## W3Te4 (R-3)
PBEsol results
remark: without LO-TO splitting
highest zone-center phonon frequency: 220 cm⁻¹

## Ga5Co2Sr (Immm)
MACE-MPA-0 (machine-learned potential) results
remark: without LO-TO splitting
highest zone-center phonon frequency: 301 cm⁻¹

## WTiO4 (Pmc21)
PBEsol results
remark: without LO-TO splitting
highest zone-center phonon frequency: 828 cm⁻¹

## ZrHf3CN2 (R3m)
MACE-MPA-0 (machine-learned potential) results
remark: without LO-TO splitting
highest zone-center phonon frequency: 540 cm⁻¹